Calculated properties

HCOOH(a) → COOH(a) + H(a) on the Mo(110) surface with a preadsorbed bromine density of 5.3 atoms/nm², slab cell with a surface area of 1.12 nm² by RPBE//rev-vdW-DF2 (remark: the barrier may be too high, as the path starts above the reactants' lowest state; the layer rearranges into a higher form than its reference, and a lower one may exist; any barrier to entering the layer is left out) → ETS relative to the gas-phase reactant 0.44 eV
dissociation of adsorbed HCOOH into adsorbed COOH and H on Ru(0001) at an EtCp precoverage of 1.9 nm⁻², slab cell with a surface area of 1.59 nm² by rev-vdW-DF2 (remark: this method missed its lab check on clean surfaces' barriers; any barrier to entering the layer is left out) → ETS relative to the gas-phase reactant -0.43 eV